According to r²SCAN, ZnZr3N (Pm-3m) has a volume of 17.4 Å³/atom. At the r²SCAN level, Ga3VTi4 (I4/mmm) shows a volume of 15.3 Å³/atom. At the r2SCAN+rVV10 level, Ag3ScSr2Sb4 (P-4m2) shows a volume of 26.7 Å³/atom. At the r²SCAN level, ScCuCaS3 (Cmcm) shows a volume of 18.9 Å³/atom. According to r2SCAN+rVV10, CuY2TlSe4 (Cmcm) has a volume of 25.3 Å³/atom. According to r2SCAN+rVV10, Tl2TbBiSe4 (P2/m) has a volume of 29.1 Å³/atom. At the r²SCAN level, Ca5C4S (Cm) shows a volume of 22.7 Å³/atom. At the r²SCAN level, Ni8Sc3La (P3m1) shows a volume of 14.2 Å³/atom.